Calculated properties

The (1 1 0) face of galena (lead sulfide) (space group Fm-3m) (10.4 Å thick) was studied in r2SCAN, where its VBM depth below vacuum equals 4.29 eV. When PbS (Fm-3m) is measured, the ionisation energy is 5 eV (photoemission threshold).

MoGeSi (0 0 1) (space group Cmcm) (11.6 Å thick) was studied in PBE, where its work function φ equals 4.22 eV.

fluorite-type In2Pt (1 1 1) (11.2 Å thick) was studied in PBE, where its work function φ equals 3.95 eV.

Within revTPSS, CuBS2 (space group I-42d) (remark: doubtful: it includes the strain energy of another functional's geometry) is found to have a formation energy from the elements of -0.28 eV per atom.

TaNbAs4 (space group Cm) was studied in r2SCAN, where its average volume per atom equals 18.1 Å3/atom.

TaMoW2N4 (11-20) (space group P3m1) (7.2 Å thick) was studied in r2SCAN, where its electronic density of states near the Fermi level (within about 0.2 eV) equals 0.555 states/eV per atom.

Al3CuHf2 (0 1 0) (space group Cm) (4.3 Å thick) was studied in PBE (remark: doubtful: it includes the strain energy of another functional's geometry), where its surface formation energy equals 1.61 J m⁻².

cubic germanium telluride was studied in PET-MAD-S 1.6 (machine-learned potential), where its formation energy from the elements equals -0.02 eV per atom. In the lab, GeTe (R3m) shows a formation enthalpy of -7.8 kcal/mol (298 K).

Within rev-vdW-DF2, TiHf2N3 (0 0 1) (space group Immm) (9.4 Å thick) is found to have a work function φ of 3.68 eV.

CSi2 (1 0 0) (space group Imm2) (6.4 Å thick) was studied in RPBE, where its electron affinity χ equals 4.72 eV.

CuRhCs4C4 (11-20) (space group P-3m1) (11.2 Å thick) was studied in PET-MAD-S 1.6 (machine-learned potential), where its surface formation energy equals 0.24 J m⁻².

A Se dopant on a P site (SeP) (next to 3 Mn and 6 Ni) in NiMnP (space group P-62m) (16.7% Se doping) was studied in LDA, where its electronic density of states near the Fermi level (within about 0.4 eV) equals 0.757 states/eV per atom, its spin polarisation of the electronic states near the Fermi level equals -36.94 %, its net μ_spin per cell equals 12.35 μ_B and its maximum local spin moment equals 2.038 μ_B.

In substituting for Ti in TiSi2O6 (space group C222) (1 in 4) was studied in PBE, where its a-axis lattice constant equals 5.177 Å, its unit-cell edge length b equals 9.653 Å, its cell length c equals 5.883 Å, its avg. dopant–NN distance (4 neighbors) equals 2.030 Å and its relative change in volume per atom equals 2.143 %.

Within PW91, fcc nickel (1 1 1) (4.0 Å thick) is found to have a net magnetization of 0.69 μ_B/atom.

CdPb3Te4 (space group C2/m) was studied in HSE06@PBE, where its calculated lowest direct bandgap equals 1.411 eV.

cubic indium nitride (1 1 0) (7.1 Å thick) was studied in optB88-vdW (remark: doubtful: it includes the strain energy of another functional's geometry), where its surface formation energy equals 1.57 J m⁻².

A sheet of NbSSe was studied in WC (remark: doubtful), where its work function φ equals 5.87 eV.

Within SevenNet-l3i5 (machine-learned potential), silicon carbide (space group P-6m2) is found to have a highest zone-center phonon frequency of the computed cell of 903.4 cm^-1.

Within r2SCAN, a (11-20) film of KO3Br (about 12 Å thick) is found to have a calculated bandgap energy of 4.57 eV.

Within r2SCAN+rVV10, Ge substituting for Ga in Cd2GaTaP4 (space group Pmm2) (1 in 4) (remark: doubtful: it includes the strain energy of another functional's geometry) is found to have a substitutional energy of 0.82 eV.

GaIn2Sc3N6 (space group C2/m) was studied in r2SCAN (remark: doubtful: the cell and its end members may not have kept one structure), where its E_mix (ref. ScInN2 and ScGaN2, both P4/mmm) equals 3.775 meV per atom.

CuGaSeTe (space group Cc) was studied in MACE-MPA-0 (machine-learned potential), where its softest optical mode frequency at q = 0 (negative if unstable) equals 60.99 cm^-1.

Within PBE, Y3C2I (space group P-3m1) is found to have a hole effective mass (harmonic mean over directions) of 0.343 mₑ.

Within revTPSS, a N dopant on an O site (NO) (next to 2 Mg and 2 Zn) in Zn2MgO3 (space group Cmc21) (16.7% N doping) is found to have a net μ_spin per cell of 1 μ_B and a maximum local spin moment of 0.464 μ_B.

α-hafnium (10-10) (5.5 Å thick) was studied in MACE-MPA-0 (machine-learned potential), where its surface formation energy equals 1.79 J m⁻².

Within PBE, neutral O at an interstitial site (O_i) in B1 silver chloride (supercell of 32 atoms) is found to have a calculated width of the largest electronic gap close to E_F of 0.888 eV and a calculated E_LUMO − E_HOMO of 0.888 eV. In the lab, undoped AgCl (Fm-3m) shows a band gap of 3.2 eV (298 K).

Within PBE+D3(BJ), an As dopant on a S site (AsS) in MoWS2Se2 (space group P-6m2) ((0001) biaxial strain ε_∥ = +1.5% (ordered-cell indexing), 25% As) (remark: doubtful) is found to have a net μ_spin per cell of 0.145 μ_B and a maximum local spin moment of 0.097 μ_B.

Nb3TaO10 (space group Pm) was studied in MACE-MPA-0 (machine-learned potential), where its B_0 equals 37 GPa.

A (010) film of Ga2AlAsSb2 (about 9 Å thick ({100} on the underlying tetragonal axes), with P for the outermost As) was studied in TPSS, where its VBM depth below vacuum equals 4.70 eV.

Within WC, the (11-20) surface of Al2PAs (space group R3m) (7.9 Å film) (remark: doubtful: it includes the strain energy of another functional's geometry) is found to have a surface formation energy of 0.87 J m⁻².

hafnium silicate (space group F-43m) was studied in PBEsol, where its a-axis lattice constant equals 8.216 Å, its density equals 3.240 g/cm^3, its ⟨d_NN⟩ equals 1.677 Å and its shortest nearest-neighbor distance equals 1.627 Å. Experiment gives HfSiO4 (tetragonal, I41/amd) a density of 7 g/cm³ (298 K).

A sheet of Ge5SiAsP5 (space group Cm) (1 layer) was studied in HSE06@PBE (remark: doubtful), where its VBM depth below vacuum equals 5.97 eV.